Calculated properties

According to r²SCAN+rVV10, the Sb_Ru defect in layered perovskite Sr2RuO4 (on 1 of 5 sublattice sites) has a near-Fermi-level density of states (DOS, window half-width ≈ 0.4 eV) of 0.356 states/eV per atom. According to rVV10, an atomically thin sheet of F1 Ga1 S1 (Pnnm) (4 layers thick) has an E_vac − E_VBM of 8.35 eV. According to DFT-r2SCAN, the neutral N_i defect in ZrPd2Si2 (zirconium palladium silicide) (I4/mmm) (supercell size: 25 atoms) has a near-Fermi-level density of states (DOS, window half-width ≈ 0.4 eV) of 0.414 states/eV per atom. According to DFT-HSE06, a (100) slab of SrAu2Sn2 intermetallic (P2_1/m) (9.5 Å thick film) has a calculated Eg of 0.00 eV. According to MACE-MPA-0 (machine-learned potential), O8 Rb2 Se2 Sr1 (R-3m) has a formation enthalpy of -1.68 eV atom⁻¹. At the DFT-PBEsol level, the Co_Ti defect in TiO2-II (Pbcn) (dopant: Co, 25%) shows a calculated electronic gap between occupied and empty levels of 0.000 eV. At the DFT-PBEsol level, the Zn_Pd defect in Ge1 Ni3 Pd1 Si1 (P3m1) (on 1 of 6 sublattice sites) shows a near-Fermi-level density of states (DOS, window half-width ≈ 0.4 eV) of 0.489 states/eV per atom. At the DFT (LDA) level, a vanadium-for-In substitution in D019 Ni3In (dopant: V, 25%) shows a total spin moment ms of the cell of 0.000 Bohr magnetons and a maximum local spin moment of 0.000 Bohr magnetons.